First-principles data

Task: estimate the r²SCAN result for Ca2CuWO6 in C2/m (on the lattice of Sr2CuWO6).
Answer: mean distance to the nearest neighbour 2.021 Å and mean distance from the Ca site to its 7 nearest neighbours 2.540 Å

Task: estimate the r²SCAN result for Rh8Ga in I4/mmm (on the lattice of Mn8Ga).
Answer: mean distance to the nearest neighbour 2.471 Å and mean distance from the Rh site to its 12 nearest neighbours 2.487 Å

Q: What does HSE give for La₅AgS₈ in I4̄, #82 ((100) in-plane biaxial strain of +1.6%, no out-of-plane cell relaxation)?
A: The mean distance to the nearest neighbour is 2.868 Å, the shortest distance from La to its first shell of neighbours is 2.877 Å and the longest distance from La to its first shell of neighbours is 3.281 Å.

Task: estimate the GGA-PBEsol result for Mn2Ir5Rh5 in Pmmm (+1.5% shear strain between [010] and [100]).
Answer: mean distance to the nearest neighbour 2.650 Å, shortest distance from Mn to its first shell of neighbours 2.650 Å and longest distance from Mn to its first shell of neighbours 2.695 Å

Q: What does r²SCAN give for Y2WMoGe2C in Cm (on the lattice of Y2WMoSi2C)?
A: The mean distance to the nearest neighbour is 2.309 Å and the mean distance from the Ge site to its 4 nearest neighbours is 2.553 Å.

Q: What does GGA-PBEsol give for HfFe2O in Cmmm (spins up-up-down)?
A: The mean distance to the nearest neighbour is 2.092 Å.

Q: What does r²SCAN give for V5Cr3 in P4/mmm (+2% uniaxial strain along [110], other dimensions held)?
A: The mean distance to the nearest neighbour is 2.491 Å, the shortest distance from V to its first shell of neighbours is 2.478 Å and the longest distance from V to its first shell of neighbours is 3.019 Å.

Q: What does HSE give for TlZn2I5 in C2 (on the lattice of CsZn2I5)?
A: The mean distance to the nearest neighbour is 2.696 Å and the mean distance from the Tl site to its 14 nearest neighbours is 4.509 Å.